DFT results

1. Bi1 Cs1 Sr1 [No. 129]: DFT (r2SCAN) volume 50.6 A^3/atom
2. Au2 Lu1 Sc1 Se4 [No. 14]: r2SCANh volume 24.6 A^3/atom
3. Ba4 Bi2 O12 Ta1 Y1 [No. 8]: DFT (r2SCAN) volume 15.8 A^3/atom
4. Be2 Ni2 P1 [No. 156]: DFT (r2SCAN) volume 10.2 A^3/atom
5. Na2 Nb1 O4 Ta1 [No. 187]: DFT (r2SCAN) volume 10.9 A^3/atom
6. LiBePS4 [I-4]: DFT (r2SCAN) volume 19.2 A^3/atom
7. Ga2 K3 O12 V3 [No. 15]: r2SCAN+U volume 13.4 A^3/atom
8. Bi2 Cs3 Nb1 O12 V2 [No. 15]: DFT (r2SCAN) volume 18.4 A^3/atom